DFT-r2SCAN run on tetragonal AgFRaS (P4/nmm), +1.5% uniaxial strain parallel to [001] finished: average electron effective mass = 0.31 m₀
DFT-PBEsol run on tetragonal Li2RaSe4Si (I-42m) finished: elastic Debye temperature θD = 217.4 K
SevenNet-l3i5 (machine-learned potential) run on HgAg4 (Immm) finished: V/N = 19.0 A^3/atom
DFT-r2SCAN run on Ag2Cu3CoSn2 (Pm), at 4 GPa finished: cell parameter a = 4.615 Å, b lattice parameter = 4.386 Å, lattice parameter c = 5.876 Å, ρ = 9.811 g cm⁻³, mean nearest-neighbour distance = 2.625 Å, minimum first-shell distance around Ag = 2.628 Å
vdW-DF run on cubic HfKO6TiY (F-43m), at 8 GPa finished: harmonic mean of the directional hole effective masses = 1.200 m₀
DFT-r2SCAN run on LaTeO (Cmce), +0.5% biaxial strain in the (001) plane finished: electronic density of states near the Fermi level (within about 0.4 eV) = 0.179 states/eV per atom, strain energy per atom = 0.413 meV atom⁻¹, half-trace of the in-plane stress tensor (compression negative) = 0.631 GPa
mBEEF run on B2 AlPt finished: V/N = 14.0 A^3/atom
DFT-HSE06 run on ZnBi2 (P-3m1), +3.6% shear strain between [1-100] and [0001] finished: theoretical band-gap energy = 0.00 eV
MS0 run on Cd2Be3S5 (I-4m2) finished: theoretical band-gap energy = 3.07 eV
DFT-HSE06 run on trigonal Ag3Pt6Rh (P3m1) finished: theoretical band-gap energy = 0.00 eV
DFT-HSE06 run on LaLiCdAs2 (P3m1), -0.75% biaxial strain in the (0001) plane finished: (0001) out-of-plane strain = 0.504 %
r²SCAN+D3(BJ) run on MgGeO2 (I4mm) finished: wavenumber of the lowest-lying optical phonon at the Brillouin zone centre (negative if imaginary) = 157.3 1/cm
HSE03 run on rhombohedral CoIrNi2Si8 (R-3m), at 6 GPa finished: theoretical band-gap energy = 0.00 eV
DFT-HSE06 run on monoclinic PbS6SnSr4 (C2/m) finished: strong-absorption onset (α = 10 μm⁻¹) = 2.502 eV, reflectance at 589 nm = 24.20 %, RI at 589 nm = 2.937, imaginary part of the refractive index at 589 nm = 0.000, RI at 193 nm = 1.214, imaginary part of the refractive index at 193 nm = 1.660
DSH run on cubic Ba2NiO6U (Fm-3m) finished: theoretical band-gap energy = 4.17 eV
DFT-HSE06 run on triclinic ordered Al0.625Ga0.375P0.5As0.5 (P1), [100] axis strained by -4.5%, remaining dimensions unchanged finished: electronic density of states near the Fermi level (within about 0.4 eV) = 0.165 states/eV per atom, strain energy per atom = 17.57 meV atom⁻¹, σ (uniaxial, tension positive) = -7.854 GPa
DFT-PBEsol run on Fe3Cu2 (P-3m1) (remark: doubtful) finished: E_MAE (easy axis > 0) = -0.026 meV atom⁻¹
r²SCAN+D3(BJ) run on rhombohedral ordered Hf0.75Zr0.25S2 (R-3m), +1.2% uniaxial strain parallel to [1-100] finished: theoretical band-gap energy = 1.20 eV
evGW0@r²SCAN run on rhombohedral GeI3 (R-3) finished: theoretical lowest direct band-gap energy E_dir = 4.340 eV
DFT-r2SCAN run on monoclinic C5PbSi4 (Cm) finished: average distance from the Pb site to its 4 nearest neighbors = 2.217 Å
TM run on hexagonal HfPPd (P-62m) finished: formation energy per atom = -1.05 eV/atom
MACE-MPA-0 (machine-learned potential) run on L21 AlCo2Ta, under biaxial strain of -1% in the (110) plane finished: strain energy per atom = 3.206 meV atom⁻¹, half-trace of the in-plane stress tensor (compression negative) = -4.075 GPa
DFT-HSE06 run on rhombohedral Mn4Pt3 (R3), at 15 GPa (remark: not the ground state; doubtful) finished: V/N = 14.4 A^3/atom
DFT (LDA) run on Ge2Bi2Te5 (Cm), +0.8% biaxial strain in the (100) plane finished: theoretical lowest direct band-gap energy E_dir = 0.322 eV
PBEsol+DMFT run on cubic AlCuIrNb (F-43m) finished: theoretical band-gap energy = 0.00 eV
MS1 run on BaSrHf2O6 (Fm-3m) (remark: doubtful) finished: harmonic mean of the directional hole effective masses = 1.265 m₀
SevenNet-0 (machine-learned potential) run on trigonal C2NZr6 (P-31m) (remark: doubtful: the cell is unstable against strain in DFT) finished: GH = 50.43 GPa, isotropic Young's modulus in the Voigt–Reuss–Hill (VRH) scheme = 135.4 GPa, single-crystal elastic constant C11 = 237.9 GPa, single-crystal elastic constant C12 = 96.96 GPa, single-crystal elastic constant C13 = 104.3 GPa, single-crystal elastic constant C33 = 202.9 GPa
SevenNet-0 (machine-learned potential) run on rhombohedral Cl6InNa2Sc (R3), R3 chemical order, 50% hetero-pairs finished: elastic Debye temperature θD = 186.5 K
LAK run on tetragonal Ba2O8Pb4Ti (I4/mmm) finished: V/N = 19.0 A^3/atom
DFT-r2SCAN run on tetragonal ordered Ir2Mg0.5Zn0.5Hf (I4/mmm) finished: electronic density of states near the Fermi level (within about 0.2 eV) = 0.149 states/eV per atom
PET-OMat-S (machine-learned potential) run on trigonal Co8TaTiW2 (P3m1) finished: wavenumber of the lowest-lying optical phonon at the Brillouin zone centre (negative if imaginary) = -40.50 1/cm
DFT-HSE06 run on NiCu3Al (I4mm), at 2.5 GPa finished: electronic density of states near the Fermi level (within about 0.2 eV) = 0.307 states/eV per atom